Calculated properties

- the gas-phase dissociative ionization e⁻ + Hf(iPr)(NMe2)3 → Hf(NMe2)3 + iPr⁺ + 2 e⁻: r2SCAN-D4//ωB97X-D3(BJ) (remark: not checked against measurements) thermodynamic threshold (T = 0 K) 10.17 eV
- the gas-phase dissociative ionization e⁻ + LaCl2(OtBu) → LaCl2 + OtBu⁺ (rearranged) + 2 e⁻: CCSD(T)//ωB97X-D3(BJ) (remark: not checked against measurements) thermodynamic threshold (T = 0 K) 11.15 eV
- TS of the addition channel leading to MoO(OH)Br₂F in the gas-phase reaction of MoO₂Br₂ with HF, singlet-state reaction: ωB97X-D3(BJ) breaking hydrogen–fluorine bond distance 1.29 Å, MBO(H–F) for the breaking bond 0.32, distance between the Mo and F atoms of the bond being made 2.19 Å, MBO(Mo···F) for the bond being formed 0.43, distance between the H and O atoms of the bond being made 1.13 Å, MBO(H···O) for the bond being formed 0.59
- hydroxylated α-Al₂O₃(0001) (15.3 bridging OH/nm²), Si atom (in a molecule with no bond to the surface; bonded to 2 N and 2 C) of intact adsorbed SiMe2(NMe2)2, 0.73 nm⁻² coverage: PBEsol ΔSCF on r2SCAN+rVV10 geometries (remark: not checked against measurements) Si 2p3/2 core-level shift relative to Si bonded to 2 N and 2 C in gas-phase SiMe2(NMe2)2 -0.40 eV
- hexagonal BN, complex formed by C substituting for B and C substituting for N, at the measured lattice, charge +1, spin 1/2, about C2v symmetry, nucleus: N with 1 C at 1.36 Å and 2 B at 1.48 to 1.51 Å, 2.41 Å from the atom with the most spin, mean of 2 alike: r2SCAN on HSE06 geometries e²Qq/h (¹⁴N) 1.75 MHz, spin density integrated over the atom's Voronoi cell 0.069 electrons
- GaN(10-10), with one OH on each top Ga and one H on each top N, after replacing 2.0 OH per nm² by Cl, 0.99 nm² cell: HSE06//r2SCAN+rVV10 shift of the vacuum level from the unmodified surface, relative to the potential deep in the slab 0.52 eV
- clean monoclinic HfO₂(001), ordered monolayer of the phosphonic acid C6H2F5O3P (R-PO(OH)2 → RPO3H* + H*, R = pentafluorophenyl, H* on a surface anion), surface density 1.9 molecules per nm², 1 in each cell: rev-vdW-DF2 (remark: protons moved, so the layer isn't quite the equation's product; includes a rearrangement of the surface; the reference surface relaxed to a lower form) average number of molecule–surface bonds 4 per molecule, average O(molecule)–Hf(surface) bond distance 2.22 Å
- monoclinic Ga₂O₃, complex formed by Ca substituting for Ga and Zr substituting for Ga, charge +1, spin 1/2, on the Ga site with 6 O at a mean 2.00 Å and the Ga site with 6 O at a mean 2.00 Å, about C1 symmetry, nucleus: O with 3 Ga at 1.86 to 1.95 Å, 2.74 Å from the atom with the most spin: DD-PBE0 on HSE06 geometries a_iso(¹⁷O) -9.06 MHz, uniaxial hyperfine constant b of the oxygen-17 nucleus (A∥ = a + 2b) -7.59 MHz, electric quadrupole interaction constant eQV_zz/h of O-17 6.74 MHz, spin density integrated over the atom's Voronoi cell 0.040 electrons
- gas-phase dissociation Zr(OMe)4(SMe2) → Zr(OMe)4 + Me2S: r2SCAN-D4//ωB97X-D3(BJ) (remark: not checked against measurements) 0 K bond dissociation energy 0.41 eV
- β-Si₃N₄, complex formed by B substituting for Si and a N vacancy defect, on N bonded to 3 Si at 1.73 Å on average, magnetization 0 μB per cell at charge 0 and 1 μB per cell at charge -1: DD-r2SCAN (remark: one charge is never the lowest (negative U); such values missed their lab check) vertical emission energy for radiative electron capture at charge state 0 0.70 eV, vertical photoionization energy for electron emission from charge state -1 2.48 eV, vertical emission energy for recombination of a valence band hole with the defect in charge state -1 4.47 eV, vertical photoionisation energy for hole release from charge state 0 6.25 eV
- Be-doped rock-salt ZnO (4 Be replacing Zn in 16 formula units), single SQS, zero stress, space group P1, pseudocubic axes with a ≤ b ≤ c: LDA (remark: not checked against measurements; the rock-salt cell is probably only metastable; the rock-salt cell is far from its ideal form; functionals give different forms of the rock-salt cell; includes local shifts around the defects) site-averaged Zn polar displacement δ_a 0.012 Å, site-averaged Zn polar displacement δ_b 0.071 Å, mean Zn polar displacement ⟨u_c⟩ 0.304 Å, polarization estimated from nominal ionic charges 35.5 μC/cm²
- N vacancy with added H near the interface of Si₃N₄ on the polar faces of GaN, 1.5 Å deep in a-Si₃N₄ on Ga-face GaN (0001), interface 1: HSE06 (remark: one site in one model; the passivant doesn't stay bonded at the defect; the defect moves or rebonds away from this site) net magnetic moment (spin only) in charge state 0 0.00 μB, shortest bond distance from the H atom, to a neighbouring N, charge state 0 1.024 Å, IAO partial charge on H (charge state 0) 0.30 e
- gas-phase ligand exchange NbCp(CO)4 + AlCl3 → NbCl(CO)4 + AlCpCl2: ωB97M-V on a saddle from the learned potential OrbMol-v2 (remark: not checked against measurements; DFT didn't confirm this saddle) electronic energy of the transition state for step 2 of 2 on the singlet pathway relative to the separated reactants 38.0 kJ/mol
- a 5-atom Sn cluster on monolayer MoSe2, lowest form found, unreacted with the surface: r2SCAN+rVV10 (remark: this method missed its lab check) cluster binding energy per atom vs. separated adatoms on the surface (positive = bound) 1.53 eV, energy to remove one atom from the cluster as an isolated adatom 2.08 eV, cohesive energy per atom of the adsorbed cluster, including its bonding to the surface, vs. free atoms (positive = bound) 2.65 eV, fragmentation energy into adsorbed clusters of 3 and 2 atoms 2.65 eV
- aqueous cleavage of the Si-Si bond of Si(OH)3-SiH2CH3 (a cluster model of carbon-doped silicon) by water, extra explicit H2O: 3, medium: pure water, path: associative, not the lowest found: LC-ωPBE-D3(BJ)/SMD//B3LYP-D4 (remark: this method missed its lab check) ΔG‡(25 °C, largest rise from reactants or any earlier minimum) 141.1 kJ/mol
- cubic Dy₂O₃, Cd substituting for Dy, 8a site, 6-fold coordinated by O, average neighbour distance 2.28 Å, with elemental reservoirs: rev-vdW-DF2 with HSE06 band edges (remark: the guest's 4f shell is frozen; not checked against measurements) midgap formation energy 6.50 eV, defect charge state q (E_F at midgap) -1 e